Calculated properties

compound  symmetry  case  theory  computed min. direct gap [eV]
HfSnS4  P21  -  r2SCAN  1.154
S1 Te1 Zn2  R3m  -  HSE06@PBE  1.137
S1 Se1 Sn3 Te1  P3m1  -  HSE06  0.377
Hf1 I1 N1  R-3m  two-dimensional (2D) nanosheet, 2 layers  HSE03  2.736
B1 In1 N1 P1  R3m  (11-20)-oriented surface, 8.5 Å film  HSE06  0.908
CsTlP2S6  Imm2  (100) surface, 10.6 Å film  PBE  1.582
As1 Br1 Sn2  Pmn21  two-dimensional (2D) nanosheet, 2 layers  HSE06  1.260
Al1 As2 Ga1  Pmn21  -  HSE06  1.737